Simulation summary

## amorphous SiO2 surface bearing 4.1 OH groups per nm², reaction O-[C4H12NSi]* + Zr(NMe2)4 → O-Zr(NMe2)3* + [C4H12NSi]NMe2 (Zr(NMe2)4 = tetrakis(dimethylamido)zirconium) at a full inhibitor layer of bis(dimethylamino)dimethylsilane (bound by SiMe2(NMe2)2 + H* → SiC4H12N* + C2H7N; 2.1 per nm²), slab cell with a surface area of 1.45 nm²
r2SCAN+rVV10 results
remark: an unconfirmed saddle; one patch of a glass that a learned potential made; the slab has a lower form
qB(reacting O, TS) from Bader charge analysis: -1.68 e
qB(reacting Si, TS) from Bader charge analysis: 3.04 e
qB(reacting Zr, TS) from Bader charge analysis: 2.38 e
qB(reacting N, TS) from Bader charge analysis: -1.23 e